With DFT (PBEsol), we obtain for ScSb2O4Cl (P4/mmm) an electron effective mass m* of 0.25 m_e. With hybrid DFT (HSE06), we obtain for hexagonal LaSH (P-6m2) (at 12 GPa) an electron effective mass m* of 0.32 m_e. With DFT (PBEsol), we obtain for orthorhombic Nb2O5 (Pmma) an electron effective mass m* of 0.52 m_e. As measured, Nb2O5 (α) has an electron mass of 4 m_e (oxygen-deficient, n-type, Seebeck effect). Calculations on Pb2Sn2SeTe3 (C2/m) with DFT (r2SCAN) (remark: doubtful) yield an electron effective mass m* of 0.13 m_e. With DFT (r2SCAN), we obtain for orthorhombic Cs4Ca4AsPSb2 (Aem2) an electron effective mass m* of 0.53 m_e. Calculations on Mg2BeCd2HgSe6 (Pm) with DFT (LDA) yield an electron effective mass m* of 0.11 m_e. Calculations on tetragonal ZrSnSi2O8 (I-4) (+1.5% biaxial strain in the (001) plane) with DFT (LDA) yield an electron effective mass m* of 0.48 m_e. With rVV10, we obtain for trigonal SnPt2S3Se3 (P3m1) (remark: doubtful: the gap is so narrow that the bands may be inverted) an electron effective mass m* of 0.47 m_e. Calculations on cubic CaMgYTaO6 (F-43m) with optB86b-vdW yield an electron effective mass m* of 0.89 m_e. Calculations on CdMg7S6Se2 (P3m1) (+1% biaxial strain in the (0001) plane) with MS0 yield an electron effective mass m* of 0.33 m_e. Calculations on rhombohedral TiSHCl (R3m) (-1.6% biaxial strain in the (0001) plane) with DFT (LDA) yield an electron effective mass m* of 1.05 m_e. With vdW-DF, we obtain for LiCd2InSe4 (I-42m) (+3% biaxial strain in the (001) plane, other dimensions held) an electron effective mass m* of 0.14 m_e.